At the HSE06 level, Ca2Pd6Sb (C2/m) shows a calculated band-gap energy of 0.0 eV.

At the HSEsol level, the (110) MgSc₂Zn surface (P4mm, No. 99) (11.1 Å film) shows a work function φ of 3.4 eV.

According to r2SCAN+rVV10, the (100) AlI₄Na surface (I-4, No. 82) (14.3 Å film) has an EA of 2.4 eV.

According to MACE-MPA-0 (machine-learned potential), Al₆CuRu₂ (C2/m, No. 12) has a formation energy of -0.5 eV/atom.

At the HSE12 level, the Tl_Ga defect in Ga₂ScZn₂ (I4/mmm, No. 139) (1 in 10) shows an average DOS within approximately ±0.4 eV of the Fermi level of 0.186 states/eV per atom.

According to HSE06, the (100) surface of Rh3Cu (I4/mmm) (5.6 Å film) has a calculated band-gap energy of 0.0 eV.

At the PBEsol level, the Re_Mn defect in LaMn₄Si₄Y (P4/mmm, No. 123) (1 in 12) shows an average DOS within approximately ±0.4 eV of the Fermi level of 0.641 states/eV per atom, a spin polarization near E_F of -9.60 %, a total magnetic moment per cell of 19.48 Bohr magnetons and a largest single-site spin moment (m_max) of 2.114 Bohr magnetons.

At the rVV10 level, Nb₃S₈Ta (R-3m, No. 166) shows a C33 of 54.95 GPa, a C44 of 4.52 GPa, a max. Γ phonon freq. (computed cell) of 370.8 cm^-1, a TaS₂–NbS₂ mixing energy (R-3m endmembers as reference) of -2.212 meV/atom and a ν_H of 0.309.

At the r2SCAN level, the V_Ir⁰ defect (site 1 of 2) in Ir₂Ni (Pnma, No. 62) (24-atom cell, Ir-rich) shows a formation energy of 1.5 eV.

At the HSE06 level, the V_La⁰ defect in Ca₂LaRuSr (P4/mmm, No. 123) (30-atom cell) shows an average DOS within approximately ±0.4 eV of the Fermi level of 0.716 states/eV per atom.

At the HISS level, the (110) MgTiZr₂ surface (P4/mmm, No. 123) (8.5 Å film) shows a work function φ of 3.8 eV.

According to optB88-vdW, a neutral Zn vacancy (7-fold site) in Ca2Au3Zn6 (P31m) (33-atom cell) has an average DOS within approximately ±0.4 eV of the Fermi level of 0.412 states/eV per atom.

At the LDA level, the As_S defect (site 2 of 2) in BNa₃S₃ (C2/c, No. 15) (1 in 12) shows a total magnetic moment per cell of 1 Bohr magnetons and a largest single-site spin moment (m_max) of 0.321 Bohr magnetons.

At the r2SCAN level, Cu₇Ni₅ (C2/m, No. 12) shows an average DOS within approximately ±0.4 eV of the Fermi level of 1.095 states/eV per atom.

At the HISS level, the (110) BeN₂OSr₃ surface (P4/mmm, No. 123) (13.2 Å film) shows an EA of 1.3 eV.

At the LDA level, NiPd₃ (P6₃/mmc, No. 194) shows an average DOS within approximately ±0.2 eV of the Fermi level of 2.072 states/eV per atom, a spin polarization near E_F of -59.43 % and a largest single-site spin moment (m_max) of 0.848 Bohr magnetons.

According to PBEsol, the Laᵢ⁰ defect in La₂Pd₆Sn (P-3, No. 147) (27-atom cell) (remark: doubtful: the average over energy may be far from the value at the Fermi level itself, and can even change the other way) has an average DOS within approximately ±0.4 eV of the Fermi level of 0.505 states/eV per atom.

At the HSE06 level, the P_As⁰ defect (site 4 of 4) in Al₃As₄In₃P₂ (P3m1, No. 156) (48-atom cell, from the pure elements) shows a formation energy of -0.1 eV.

At the HSE06 level, the V_O⁰ defect (site 2 of 2) in Al₂BiLaO₆ (R3, No. 146) (40-atom cell) shows a largest displacement magnitude among host-lattice atoms of 0.589 Å.

According to HSE06, the (100) Ba₂HIO surface (C2/m, No. 12) (6.1 Å film) has a distance between the top and bottom atomic planes of the slab of 4.608 Å and a shortest interatomic distance of 2.445 Å.

At the r2SCAN level, Nb₂S₃ (C2/m, No. 12) (remark: doubtful: it includes the strain energy of another functional's geometry) shows a formation energy of -1.3 eV/atom.

According to optPBE-vdW, NiPt₂Si₃Ti₃ (P3m1, No. 156) has a calculated max. energy gap near E_F of 0.881 eV and a calculated highest occupied to lowest unoccupied eigenvalue gap of 0.881 eV.

According to HSE06, the (11-20) CaCu₂Ge₂Y surface (P-3m1, No. 164) (8.4 Å film) has a calculated band-gap energy of 0.0 eV.

According to PBEsol, the (110) CoFe₃Pt₄ surface (P4/mmm, No. 123) (9.5 Å film) has a surface formation energy of 2.5 J/m².

At the PBEsol level, the (110) surface of V2NbTa2C5 (I4/mmm) (6.5 Å film) shows a surface formation energy of 1.6 J/m².

At the r2SCANh level, the Zr_Mg defect in ilmenite-type GeMgO₃ (1 in 8) shows a calculated highest occupied to lowest unoccupied eigenvalue gap of 2.637 eV.

According to MACE-MPA-0 (machine-learned potential), a neutral H interstitial in La2Sc2In2O (I4/mmm) (35-atom cell, from the pure elements) has a formation energy of -0.7 eV.

According to r2SCAN, the Fe_Pt defect (4-fold site) in Al₄IrPt₃Sr₂ (C222, No. 21) (1 in 9) has a cell length a of 6.100 Å, a unit-cell parameter b of 6.142 Å, a unit-cell parameter c of 10.37 Å, an average nearest-neighbor distance at the 4-coordinate dopant site of 2.489 Å and a volume change per atom of 0.197 %.

According to PBEsol, Ge substituting for Sb (site 2 of 3) in Ga3AlAsSb3 (P1) (1 in 12) has a ΔE_sub of 0.6 eV.

At the r2SCAN level, Sb substituting for Sn (site 3 of 3) in Sn3Ge4 (P-1) (1 in 12) shows a cell length a of 4.320 Å, a unit-cell parameter b of 7.443 Å, a unit-cell parameter c of 12.90 Å, an average nearest-neighbor distance at the 4-coordinate dopant site of 2.703 Å and a volume change per atom of 1.063 %.

According to PBEsol, the (100) surface of In2Al3Sb5 (I-4m2) (8.9 Å film) has a calculated band-gap energy of 0.6 eV.

According to WC, the Hᵢ⁰ defect in GaSc₃Zn₂ (P4/mmm, No. 123) (24-atom cell) has an average DOS within approximately ±0.4 eV of the Fermi level of 0.669 states/eV per atom.